DFT results

According to DFT (PBEsol), the cesium sodium indium iodide Cs2NaInI4 (P2/m, #10) (ε_biax = +3% in the (001) plane) has a lowest optical phonon at the zone centre (negative if imaginary) of 15.02 cm⁻¹, a mean electronic relative permittivity of 3.738 and a long-wavelength refractive index (mean over directions) of 1.933.
According to DFT (PBEsol), BeCd4SSe4 (R3m, #160) has a lowest optical phonon at the zone centre (negative if imaginary) of 25.29 cm⁻¹.
According to MACE-MPA-0 (machine-learned potential), the palladium gold indium antimonide PdAu2InSb (P3m1, #156) (remark: doubtful: it relaxed to a cell whose proportions differ from the given one's by over 8%) has a lowest optical phonon at the zone centre (negative if imaginary) of 54.82 cm⁻¹.
According to r2SCAN meta-GGA, In2AlGaP3As (Cm, #8) (ε_biax = +0.5% in the (010) plane) has a lowest optical phonon at the zone centre (negative if imaginary) of 68.23 cm⁻¹, a mean electronic relative permittivity of 9.439 and a long-wavelength refractive index (mean over directions) of 3.072.
According to PET-OMAD-S (machine-learned potential), half-Heusler HfPtGe has a lowest optical phonon at the zone centre (negative if imaginary) of 169.5 cm⁻¹, a mean lattice thermal conductivity at 300 K of 17.37 W/(m K) and a mean lattice thermal conductivity at 300 K with a single isotope of each element of 17.74 W/(m K).
According to DFT (PBEsol), intermetallic WZnAl2 (I-4m2, #119) has a lowest optical phonon at the zone centre (negative if imaginary) of 136.9 cm⁻¹.
At the r2SCAN meta-GGA level, CdZnSSe (P3m1, #156) (ε_biax = -1.6% in the (0001) plane) shows a lowest optical phonon at the zone centre (negative if imaginary) of 25.24 cm⁻¹.
At the MACE-MPA-0+D3(BJ) (machine-learned potential) level, LuH2Br (R-3m, #166) shows a lowest optical phonon at the zone centre (negative if imaginary) of 45.03 cm⁻¹.
According to r2SCAN meta-GGA, the sodium chromium titanium sulfide NaCrTiS4 (Cm, #8) (pressure: 10 GPa) has a lowest optical phonon at the zone centre (negative if imaginary) of 100.2 cm⁻¹.
According to r2SCAN meta-GGA, wurtzite ZnTe (P63mc) (-1.2% biaxial strain in the (10-10) plane) has a lowest optical phonon at the zone centre (negative if imaginary) of 40.78 cm⁻¹, a mean electronic relative permittivity of 7.640 and a long-wavelength refractive index (mean over directions) of 2.764. In the lab, unstrained ZnTe (F-43m) shows an electronic permittivity of 7.3 (optical dielectric constant). In the lab, unstrained ZnTe (zincblende, F-43m) shows a refractive index of 2.8 (at 1030 nm).
According to PBEsol+D4, the magnesium mercury sulfide Mg3HgS4 (P-43m, #215) (ε_biax = +2% in the (110) plane) has a lowest optical phonon at the zone centre (negative if imaginary) of 54.67 cm⁻¹, a mean electronic relative permittivity of 5.167 and a long-wavelength refractive index (mean over directions) of 2.273.
At the PET-OMat-S (machine-learned potential) level, the sodium sulfide Na2S3 (Fdd2, #43) shows a lowest optical phonon at the zone centre (negative if imaginary) of 23.98 cm⁻¹.